[rev-vdW-DF2] bare Al(111), ordered monolayer of the carboxylic acid C13H23F3O2 (R-COOH → RCOO* + ½ H2, R = 12,12,12-trifluorododecyl), 4.15 molecules per nm², 2 per cell: number of gauche torsions along the tails, Ng = 0 per cell, ⟨N_bonds⟩ (molecule–surface) = 2 per molecule, mean O_ads–Al_surf bond length = 1.93 Å
[rev-vdW-DF2] clean silver (111) surface, ordered monolayer of the carboxylic acid C12H22O2 (R-COOH → RCOO* + ½ H2, R = undec-10-enyl), 5.56 molecules per nm², 2 per cell: number of gauche torsions along the tails, Ng = 0 per cell, ⟨N_bonds⟩ (molecule–surface) = 2.5 per molecule, mean O_ads–Ag_surf bond length = 2.32 Å
[rev-vdW-DF2] uncoated wurtzite-phase ZnO (10-10), ordered monolayer of the carboxylic acid C12H24O2 (R-COOH → RCOO* + H*, R = undecyl, H* on a surface anion), 4.47 molecules per nm², 3 per cell: number of gauche torsions along the tails, Ng = 0 per cell, ⟨N_bonds⟩ (molecule–surface) = 1.33 per molecule, mean O_ads–Zn_surf bond length = 1.96 Å
[rev-vdW-DF2] uncovered (110) surface of SnO2 with the rutile structure, ordered monolayer of the amine C12H27N (R-NH2 → RNH2*, R = dodecyl), 3.11 molecules per nm², 2 per cell (remark: sensitive to the slab's thickness): number of gauche torsions along the tails, Ng = 0 per cell, ⟨N_bonds⟩ (molecule–surface) = 1 per molecule, mean N_ads–Sn_surf bond length = 2.31 Å